Calculated properties

| compound | case | functional | remark | result |
|---|---|---|---|---|
| amorphous Ga-Zn mixed oxide with a molar Ga-to-Zn ratio of 5:1 | Zn atom (bonded to 5 O; to 4 O without the defect; 3.30 Å from the defect) at interstitial H (charge +1; as a hydroxyl; nearest metals Ga at 2.4 Å, Zn at 2.5 Å, Ga at 3.0 Å, Ga at 3.1 Å and Ga at 3.2 Å) | r²SCAN | not checked against measurements; a learned potential made the glass; without the cell's charged background, about 0.2 eV higher per unit of positive charge; with the core hole its sign may differ | initial-state Zn 1s binding-energy shift (relative to its element's mean in the defect-free film) 0.24 eV; initial-state Zn 1s binding-energy shift (relative to the same atom without the defect) -0.20 eV |
| zincblende ZnS with 4.17% Cd cation substitution | σ = 0, single SQS configuration, Zn$_{46}$Cd$_2$S$_{48}$ | GGA-PBEsol | not checked against measurements | energy relative to the wurtzite phase -5.3 meV per formula unit |